Calculated properties

crystal	space group	system	theory	remark	result
Ba2LaPd4Sn3	P-4m2	-	r2SCAN	-	density of states within about 0.4 eV of the Fermi level 0.584 states/eV per atom
La2InBi5	Cmmm	Hg substituting for In, 1 in 4	r2SCAN+SOC	-	density of states within about 0.4 eV of the Fermi level 0.611 states/eV per atom
Pt3Si	C2/m	Sb substituting for Si, 1 in 8	PBEsol	-	density of states within about 0.4 eV of the Fermi level 0.329 states/eV per atom
TiNb2Cu	P4mm	neutral H at an interstitial site (H_i), supercell of 32 atoms	HSE06	-	density of states within about 0.4 eV of the Fermi level 0.734 states/eV per atom
NbMo3S7Se	Pm	-	rVV10	doubtful	density of states within about 0.4 eV of the Fermi level 0.299 states/eV per atom
Nb5Se4	I4/m	N substituting for Se, 1 in 12	r2SCAN	-	density of states within about 0.4 eV of the Fermi level 0.493 states/eV per atom
MgAu6In	P-6m2	neutral Au interstitial (Au_i), supercell of 24 atoms	PBEsol	-	density of states within about 0.4 eV of the Fermi level 0.289 states/eV per atom
BeCuS2	P-4m2	-	LAK	-	density of states within about 0.4 eV of the Fermi level 0.489 states/eV per atom
ZrTi2Pt9	P4/mmm	neutral Pt vacancy (V_Pt) (site 4 of 4), supercell of 24 atoms	optB88-vdW	doubtful: the average over energy may be far from the value at the Fermi level itself, and can even change the other way	density of states within about 0.4 eV of the Fermi level 0.604 states/eV per atom
Mo7W2Ir3Pt3Al9	P1	-	HSE06	-	density of states within about 0.4 eV of the Fermi level 0.524 states/eV per atom; energy of mixing from Mo3IrPtAl3 and W3IrPtAl3 in the P3 structure 0.376 meV/atom
Mn3Al4	I4/mmm	neutral H interstitial, 35-atom cell	PBEsol	-	density of states within about 0.4 eV of the Fermi level 0.659 states/eV per atom; spin polarisation near the Fermi level -27.45 %; net spin moment of the cell 1.563 μB; largest spin moment on one atom 1.127 μB
Hf4Zr3Ti3Cu2	R-3m	-	WC	-	density of states within about 0.4 eV of the Fermi level 1.360 states/eV per atom
Ti4AlSiC2	P-6m2	neutral Ti vacancy (V_Ti) (site 1 of 2), supercell of 32 atoms	r2SCAN	-	density of states within about 0.4 eV of the Fermi level 0.406 states/eV per atom
CoNiSi4	Pmmn	-	TPSS	-	density of states within about 0.4 eV of the Fermi level 0.195 states/eV per atom
Au3SnSb2	I4/mmm	neutral Au vacancy (V_Au) (next to 2 Sb and 4 Sn), supercell of 30 atoms	PBEsol	-	density of states within about 0.4 eV of the Fermi level 0.453 states/eV per atom
Zr4C3	Cmmm	-	r2SCAN	-	density of states within about 0.4 eV of the Fermi level 0.394 states/eV per atom
Pt3Pd13	Amm2	substitutional Au impurity at the Pd site (Au_Pd) (site 2 of 7), 1 of 26 replaced	HSE06	-	density of states within about 0.4 eV of the Fermi level 1.179 states/eV per atom
NbMo3S3Se5	Cm	substitutional Bi impurity at the S site (Bi_S) (next to 2 Mo and 1 Nb), 1 of 6 replaced	r2SCAN+rVV10	doubtful: the average over energy may be far from the value at the Fermi level itself, and can even change the other way	density of states within about 0.4 eV of the Fermi level 0.255 states/eV per atom
NbVMn2	P4/mmm	Mg substituting for Mn, 6.25% Mg	r2SCAN	-	density of states within about 0.4 eV of the Fermi level 0.452 states/eV per atom
Ca10InHg5	Cmme	far pair	MS0	-	density of states within about 0.4 eV of the Fermi level 0.823 states/eV per atom
MoIr3	P63/mmc	Cu substituting for Ir, 1 in 18	HSE12s	-	density of states within about 0.4 eV of the Fermi level 0.504 states/eV per atom
Ba3Rh2O7	I4/mmm	neutral Rh vacancy (V_Rh), supercell of 24 atoms	PBEsol	-	density of states within about 0.4 eV of the Fermi level 0.642 states/eV per atom; spin polarisation near the Fermi level -1.97 %; net spin moment of the cell 4.124 μB; largest spin moment on one atom 0.970 μB
La2ScRh4P3	P-4m2	-	LDA	-	density of states within about 0.4 eV of the Fermi level 0.598 states/eV per atom
Co5Pt3Ni6	P3m1	-	r2SCAN+rVV10	-	density of states within about 0.4 eV of the Fermi level 0.998 states/eV per atom; spin polarisation near the Fermi level -69.81 %; largest spin moment on one atom 2.086 μB